When reacted aniline (split into C7H9N (with CH3 from the slab, with no bond to the surface) and H (on O)) on (101) face of alpha-cristobalite (SiO2) bearing 4.9 OCH3 groups per square nanometer (coverage = 0.61/nm2) is calculated with r2SCAN on r2SCAN+rVV10 geometries (remark: other products may be lower), the shift of the vacuum level by the adsorbate (relative to the adsorbate-free surface) is 0.15 eV. We ran HSE06 on Al on Si's site next to La on Hf's site in HfSiO4 (I41/amd) (charge -1, spin 1/2, about C1 symmetry, nucleus: Si with 4 O at 1.62 to 1.64 Å, 2.95 Å from the atom with the most spin) (remark: the isotropic part lacks core polarization) and found that its isotropic ²⁹Si hyperfine coupling a is 6.25 MHz and its axial ²⁹Si hyperfine coupling b (A∥ = a + 2b) is -0.48 MHz. When C on Ge's site next to N on Ge's site in diamond-cubic Ge (Fd-3m) (at the measured lattice, charge 0, C3v symmetry, local vibrational mode: the 2nd highest of 3, 2-fold degenerate) is calculated with HSE06 (remark: the cell may be too small), the harmonic wavenumber (64-site cell, one k-point) is 588 cm-1. We ran binary-encounter-Bethe (BEB) theory on G0W0 levels//ωB97X-D3(BJ) on gaseous Ga(CF3)3 (name: tris(trifluoromethyl)gallium) (remark: not checked against measurements) and found that its electron-impact ionization rate coefficient (Maxwellian electrons, kT = 2 eV) is 5.6e-17 m³/s, its electron-impact ionization rate coefficient (Maxwellian electrons, kT = 3 eV) is 7.9e-16 m³/s, its electron-impact ionization rate coefficient (Maxwellian electrons, kT = 5 eV) is 8.5e-15 m³/s and its electron-impact ionization rate coefficient (Maxwellian electrons, kT = 10 eV) is 6.8e-14 m³/s. When a pair made of a Si-on-N antisite defect and a Ti dopant on a Si site in beta-trisilicon tetranitride (charge 0, spin 1/2, on the N site with 3 Si at a mean 1.73 Å, about Cs symmetry, nucleus: Si with 4 N at 1.71 to 1.75 Å, 3.62 Å from the atom with the most spin, mean of 2 alike) is calculated with PBEsol on HSE06 geometries, the net spin on the atom (in its Voronoi cell) is 0.003 electrons. When an I atom (in H2ISi; bonded to Si, and to Zn of the surface) of reacted SiH2I2 (split into H2ISi (on O and Zn) and I (on Zn)) on bare wurtzite ZnO(10-10) surface (coverage = 0.75/nm2) is calculated with r2SCAN ΔSCF on r2SCAN+rVV10 geometries (remark: not checked against measurements; other products may be lower), the core-level I 3d5/2 binding-energy shift (relative to I bonded to Si in gaseous SiH2I2) is -0.81 eV, the initial-state part of the I 3d5/2 shift (relative to I bonded to Si in gaseous SiH2I2) is 0.60 eV and the final-state (screening) part of the I 3d5/2 shift (relative to I bonded to Si in gaseous SiH2I2) is -1.41 eV. We ran PBEsol on the band of the bend of OH bonded to Si (one mode per cell) at the reacting site after the step O-H* + Hf(NEtMe)4 → O-Hf(NEtMe)3* + HNEtMe on Si(100)-(2×1), with one OH and one H on each dimer, and every OH on the same side of the row (1.2 nm² cell) (remark: not checked against measurements; the product may have lower forms; rough, from few k-points) and found that its infrared intensity (per cell, summed over both in-plane directions) is 12 km/mol. We ran HSE06 on r2SCAN geometries on an In atom (bonded to 5 O; to 6 O without the defect; 2.24 Å from the defect) at an O vacancy holding two H (charge +2; as one H on metal and a hydroxyl; the missing O was bonded to 1 In and 2 Ga; nearest metals Ga at 1.8 Å, In at 2.2 Å, Ga at 2.5 Å, Ga at 3.4 Å and Ga at 3.8 Å) in amorphous In-Ga-Zn oxide (In:Ga:Zn = 2:3:1) (remark: such values missed their lab check, which had only other elements; a learned potential made the glass) and found that its quadrupole coupling C_Q of ¹¹⁵In is 155 MHz. We ran PBEsol on Al3Sc (Pm-3m) (L12 structure, under a constant hydrostatic pressure of 4 GPa, in shear on (111) along [11-2], other stresses relaxed, stress and strain counted from the hydrostatic state) and found that its true shear stress (at 17.5% shear strain) is 7.56 GPa, its true shear stress (at 19.6% shear strain) is 7.68 GPa, its true shear stress (at 21% shear strain) is 7.64 GPa, its true shear stress (at 21.9% shear strain) is 7.51 GPa, its true shear stress (at 22.8% shear strain) is 7.28 GPa and its true shear stress (at 24.5% shear strain) is 6.56 GPa. When the gas-phase silylation Mo((CH3)3CN)2Cl2 + SiH4 → Mo((CH3)3CN)2(SiH3)Cl + HCl is calculated with ωB97M-V//ωB97X-D3(BJ) (remark: not checked against measurements), the reaction enthalpy at 298 K is 91.1 kJ/mol, the Gibbs energy of reaction at 100 °C and 1 bar is 87.7 kJ/mol, the Gibbs energy of reaction at 200 °C and 1 bar is 86.7 kJ/mol, the Gibbs energy of reaction at 300 °C and 1 bar is 85.6 kJ/mol and the Gibbs energy of reaction at 400 °C and 1 bar is 84.3 kJ/mol. When an O atom (bonded to 4 Zn; 3.98 Å from the defect) at interstitial H (charge -1; as a hydroxyl; nearest metals Ga at 2.3 Å, Zn at 2.3 Å, Zn at 2.6 Å, Zn at 2.7 Å and Zn at 2.8 Å) in amorphous multicomponent oxide with In, Ga and Zn cations in a mole ratio of 1:3:6 is calculated with LAK on r2SCAN geometries (remark: such values missed their lab check; a learned potential made the glass; metals trap two of the electrons, and in HSE06 such forms are almost never as stable as charge +1), the quadrupole coupling C_Q of ¹⁷O is 1.52 MHz. When interstitial O near the interface of HfO2/SiO2 on Si(001) (2.0 Å into the amorphous SiO2 from interface 2, the first interface of SiO2 with HfO2, bonded to 1 Hf + 1 Si at charge -2) is calculated with HSE06 (remark: one site in one model; shallow levels aren't counted), the stable charge across the gap of Si is -2 e. We ran r2SCAN on a Ga atom (bonded to 5 O; to 4 O without the defect; 2.39 Å from the defect) at interstitial H (charge +1; as a hydroxyl; nearest metals Ga at 2.4 Å, Ga at 2.4 Å, Ga at 2.6 Å, Zn at 2.7 Å and Zn at 3.1 Å) in a-Ga-Zn-O (cation ratio Ga:Zn = 5:1) (remark: such values missed their lab check; a learned potential made the glass) and found that its quadrupole coupling C_Q of ⁷¹Ga is 21.9 MHz and its field-gradient asymmetry η is 0.87. When the reaction O-H* + GaMe2(OiPr) → O-GaMe(OiPr)* + CH4 (first ligand exchange) on hydroxylated β-Ga2O3(010), with 5.8 terminal OH and 5.8 bridging OH per nm² (1.37 nm² cell) is calculated with HSE06-D3(BJ)//r2SCAN+rVV10 (remark: r2SCAN+rVV10 missed its lab check on barriers; a higher saddle may lie on the way; other bonds change too), the activation barrier (from the adsorbed state) is 1.44 eV, the transition-state energy (relative to the separated reactants) is -0.50 eV, the reverse barrier (from the adsorbed products) is 2.04 eV and the overall barrier (largest rise from any state to a later one, desorption included) is 1.44 eV. When the reaction MoH2(EtCp)2* → MoH2(EtCp)* + (EtCp)* on Mo(110) precovered with 9.1 H per nm² (supercell area of 1.75 nm²) is calculated with optB88-vdW//rev-vdW-DF2 (remark: the same calculation in rev-vdW-DF2 missed its lab check on clean surfaces' barriers; an adsorbate's ring lies on the surface, and has nearly left its metal; only an estimate, as no saddle converged), the activation barrier from the adsorbed reactant is 0.44 eV. We ran r2SCAN+rVV10 on r2SCAN geometries on one impact of a neutral 15 eV Ar atom on 1L-WSe2 (normal incidence, impact line 0.51 Å from a top Se atom and 1.48 Å from a W atom 1.7 Å below the top, slab at 0 K, at peak force on the projectile) (remark: not checked against measurements; one trajectory, not a mean) and found that its potential energy (relative to the slab at rest and the projectile far away) is 9.50 eV. When an As vacancy near the interface of pseudomorphic In0.5Al0.5As on In0.5Ga0.5As(001) (2.2 Å into the In0.5Al0.5As from interface 1, at a site bonded to 2 Al + 2 In) is calculated with HISS (remark: one site in one model; a metastable level in HSE06; the same calculation in HSE06 missed its lab check), the transition level above valence band of In0.5Ga0.5As (+3/+2) is 0.13 eV. We ran r2SCAN+rVV10 on the reaction CH3* + H* → CH4(g) (recombinative desorption) at facing atoms of two dimer rows (Si-CH3 and Ge-H) on Si(001) 2x1 (rest of the surface covered with H) (cell area 2.36 nm²) and found that its C-H distance at the transition state (a bond that the reaction forms) is 1.39 Å, its Si-C distance at the transition state (a bond that the reaction breaks) is 2.48 Å, its Ge-H distance at the transition state (a bond that the reaction breaks) is 1.84 Å and its lower bound on the transition state's imaginary frequency is 986 cm-1. When the gas-phase ligand exchange MoHCp(CO)3 + Al(CH3)3 → Mo(CH3)Cp(CO)3 + AlH(CH3)2 is calculated with ωB97X-D3(BJ), the Mo-H distance (reacting bond in the first reactant) is 1.70 Å, the Mo-H Mayer bond order (reacting bond in the first reactant) is 0.72, the Hirshfeld charge on the Mo in the first reactant is 0.30 e, the Al-C distance (reacting bond in the second reactant) is 1.96 Å, the Al-C Mayer bond order (reacting bond in the second reactant) is 1.05 and the Hirshfeld charge on the Al in the second reactant is 0.59 e. When an H atom (neighbours In at 1.91 Å (which has 5 O), In at 1.99 Å (5 O); nearest O at 2.70 and 2.75 Å) at an O vacancy holding two H (charge +2; as one H on metal and a hydroxyl; the missing O was bonded to 3 In; nearest metals In at 1.9 Å, In at 2.3 Å, In at 2.7 Å, Zn at 3.3 Å and Zn at 3.4 Å) in a-In-Zn-O (cation ratio In:Zn = 1:1) is calculated with r2SCAN (remark: such values missed their lab check, which had only other elements; a learned potential made the glass; includes a lasting rearrangement of the glass), the quadrupole coupling C_Q of ²H is 0.059 MHz and the field-gradient asymmetry η is 0.05. When a Nb dopant on a Hf site in baddeleyite-type hafnium dioxide (charge 0, spin 1/2, about C1 symmetry, nucleus: Nb with 7 O at 2.00 to 2.26 Å, part of the defect and with the most spin) is calculated with r2SCAN on HSE06 geometries (remark: transition-metal guests' couplings missed their lab check; much of the isotropic part may be the PAW potential's error; the PAW potential put a test molecule's isotropic part far off; the orbital term is left out, and may be large; in a test radical the isotropic part was over 25% off the all-electron value), the isotropic ⁹³Nb hyperfine coupling a is -268 MHz. We ran r2SCAN with HSE06 band edges on an Au dopant on a B site in monoclinic Al7BN8 (Cm, No. 8) (chemically ordered alloy) and found that its zero phonon line (electron capture at charge -1) is 2.54 eV, its relaxation energy (electron capture at charge -1) is 0.67 eV, its mean phonon energy (electron capture at charge -1) is 73 meV, its lower bound on the Huang Rhys factor (electron capture at charge -1) is 9.2, its classical barrier to nonradiative capture (electron capture at charge -1) is 1.30 eV and its emission width at 300 K (electron capture at charge -1) is 0.55 eV. We ran RPBE at r2SCAN's lattice on a pair made of a Si dopant on a Hf site and an O monovacancy in ordered Hf0.5Zr0.5O2 (Pc, No. 7) (polar orthorhombic phase, Hf and Zr in alternate (001) planes, charge +2, at a 3-fold site of O, C1 symmetry, local vibrational mode: the 2nd highest of 2) (remark: its lab check passed, but had no case like this; may lie within the host's longitudinal optical band) and found that its harmonic wavenumber is 793 cm-1. When Al on Sc's site next to F on O's site in cubic Sc2O3 (Ia-3) (charge +1, C1 symmetry, atom: the defect's F, with 3 Sc, 1 Al and 3 O as neighbours) is calculated with r2SCAN, the on-site force constant (stiffest axis, with all other atoms held) is 9.82 eV/Å², the on-site force constant (middle axis, with all other atoms held) is 6.26 eV/Å² and the on-site force constant (softest axis, with all other atoms held) is 2.69 eV/Å².